Calculated properties

MgC2 [P42/mnm], +0.8% biaxial strain in the (110) plane
functional: sX-LDA
theoretical bandgap: 3.45 eV

MoTa2Ti [#123]
functional: DFT (r2SCAN)
N(E) within ~0.2 eV of EF: 1.277 states/eV per atom
mean Fermi speed: 3.995 10⁵ m/s
intraband plasma frequency ωp (isotropic average): 6.254 eV
basal-plane Drude plasma energy ħω_p: 6.782 eV
c-axis Drude plasma frequency: 5.035 eV
directionally averaged resistivity–mean free path product: 6.163 10⁻¹⁶ Ω m²

Cd3SSeTe [#8]
functional: HISS+SOC
cell volume per atom: 29.2 Å^3/atom

Bi2S3 [#12]
functional: SCAN
remark: doubtful: it includes the strain energy of another functional's geometry
E_form: -0.30 eV/atom
expt.: Bi2S3 (bismuthinite, Pnma): formation enthalpy -143.1 kJ/mol

RhSb [P63/mmc]
functional: DFT (r2SCAN)
lowest zone-center optical phonon frequency (negative if imaginary): 97.22 1/cm

Sn2LiBr5 [#2], with the lattice vectors of LiSn2Cl5
functional: hybrid DFT (HSE06)
remark: without LO-TO splitting
ω_max(Γ): 298 1/cm

Ca4MgO5 [#87]
functional: SevenNet-l3i5 (machine-learned potential)
elastic stiffness coefficient c44: 72.79 GPa
Hill-averaged Poisson ratio: 0.226
polycrystalline longitudinal sound velocity: 7.816 km/s
transverse sound velocity vt of the polycrystalline aggregate: 4.648 km/s
ΘD (elastic): 646.3 K

Al4InNAs4 [#160]
functional: vdW-DF
theoretical bandgap: 0.00 eV

InScHf6N2 [#38]
functional: DFT (r2SCAN)
mean bond length at the Sc site for 11-fold coordination: 3.135 angstrom

ZnNb2Hf2 [#139]
functional: DFT-PBEsol
electron-phonon resistivity at 300 K: 33.2 μΩ cm

IrAgNiCo [#25]
functional: DFT-PBEsol
E_form: 0.34 eV/atom

ordered MgS0.6Te0.4 [#119]
functional: DFT (r2SCAN)
remark: without LO-TO splitting
ω_max(Γ): 357 1/cm

PtSi4C4Sn [#156], (11-20) biaxial strain, ε = +1%
functional: DFT-PBEsol
cell volume per atom: 12.8 Å^3/atom

AuAgNb [#194]
functional: DFT (r2SCAN)
remark: without LO-TO splitting
ω_max(Γ): 203 1/cm

BiYNa2Te3Se [#6], (010) biaxial strain, ε = -1%
functional: DFT (r2SCAN)
longest Bi bond length in the first coordination shell: 3.123 angstrom
(010) out-of-plane strain: 0.545 %

Hf2SnN [R-3m]
functional: HISS
N(E) within ~0.2 eV of EF: 0.433 states/eV per atom
mean Fermi speed: 6.754 10⁵ m/s

AlAgO2 [#194], +2.25% [11-20]/[0001] shear strain
functional: PET-OMat-S (machine-learned potential)
total energy per atom referenced to zero strain: 0.415 meV atom⁻¹
shear component of the stress tensor: 0.516 GPa

Bi2Ca2Ba3O2 [#115]
functional: DFT (r2SCAN)
effective mass of electrons: 0.24 m_0

Sr2ZnO2ClBr [I4mm]
functional: r²SCAN+D3(BJ)-ATM
remark: without LO-TO splitting
ω_max(Γ): 500 1/cm

AlGa3P3Sb [#38]
functional: r²SCAN+D3(BJ)
hole effective mass (harmonic mean over directions): 0.230 m_0

In2Mg2I3BrCl2 [#69]
functional: DFT (r2SCAN)
cell volume per atom: 31.8 Å^3/atom

Zn3CoN [P4/mmm], -1% uniaxial strain along [001]
functional: DFT (r2SCAN)
average transverse strain: 0.347 %

V2ZrB6 [#191], with the lattice vectors of NbV2B6
functional: DFT (r2SCAN)
N(E) within ~0.2 eV of EF: 0.332 states/eV per atom

PbMg2GePAs3 [#1]
functional: HISS
theoretical minimum direct band gap: 1.544 eV
hole effective mass (harmonic mean over directions): 0.275 m_0
isotropic shear modulus μ (Hill approximation): 29.17 GPa
Young's modulus (Voigt–Reuss–Hill average): 75.23 GPa
Hill-averaged Poisson ratio: 0.290
polycrystalline longitudinal sound velocity: 4.571 km/s